At the r2SCAN+rVV10 level, CsRe6Se8I3 (P2_1/c, No. 14) shows a density ρ of 7.37 g/cm³, a decomposition energy (negative if stable) of 1 meV/atom and a cohesive energy per atom of 4.76 eV per atom.
According to r2SCAN+rVV10, Ca11Cu4In9 (Cmmm) has a shear modulus of elasticity of 26 GPa and a modulus of elasticity of 65 GPa.